Simulation summary

Task: estimate the r2SCAN+rVV10 result for amorphous La-Al-Hf-Zr-O-N (cation ratio La:Al:Hf:Zr = 43:22:18:17, N/(N+O) = 0.46) (remark: a learned potential made the glass).
Answer: density ρ 6.19 g cm⁻³

Task: estimate the r2SCAN+rVV10 result for amorphous SiCaO$_x$ (Si:Ca = 63:37) (remark: a learned potential made the glass).
Answer: density ρ 2.697 g cm⁻³, modulus of elasticity in tension 68.298 GPa, average coordination number of the cations 4.838, average nearest-neighbor bond length 1.997 Å and formation energy per atom (E$_{form}$) -3.138 eV per atom

Task: estimate the r2SCAN+rVV10 result for amorphous Zr66La34 oxide (remark: a learned potential made the glass).
Answer: density ρ 5.791 g cm⁻³, modulus of elasticity in tension 117.495 GPa, average coordination number of the cations 6.682, average nearest-neighbor bond length 2.263 Å and formation energy per atom (E$_{form}$) -3.721 eV per atom

Task: estimate the DFT (r2SCAN) result for amorphous Zr74Ir26 (remark: a learned potential made the glass).
Answer: density ρ 9.33 g cm⁻³

Task: estimate the r2SCAN+rVV10 result for amorphous Hf31Al29Ti26Ta14 oxide (remark: a learned potential made the glass).
Answer: density ρ 6.377 g cm⁻³, modulus of elasticity in tension 144.681 GPa, average coordination number of the cations 5.644, average nearest-neighbor bond length 1.974 Å and formation energy per atom (E$_{form}$) -3.367 eV per atom

Q: What does a learned potential give for amorphous SiSrO$_x$ (Si:Sr = 64:36)?
A: The density ρ is 3.166 g cm⁻³, the atomic number density ρ$_0$ is 66.440 atoms/nm³ and the average coordination number of the cations is 4.987.

Task: estimate the r2SCAN+rVV10 result for amorphous Si–Sb–Te–Se (7 at.% Si, 18 at.% Sb, 70 at.% Te and 5 at.% Se) (remark: a learned potential made the glass).
Answer: density ρ 5.497 g cm⁻³, modulus of elasticity in tension 19.098 GPa, mean coordination number (MCN) 2.477, average nearest-neighbor bond length 2.780 Å and formation energy per atom (E$_{form}$) 0.019 eV per atom

Task: estimate the r2SCAN+rVV10 result for amorphous Sb23As17P9Se51 (remark: a learned potential made the glass).
Answer: density ρ 4.826 g cm⁻³, modulus of elasticity in tension 20.375 GPa, mean coordination number (MCN) 2.580, average nearest-neighbor bond length 2.537 Å and formation energy per atom (E$_{form}$) -0.075 eV per atom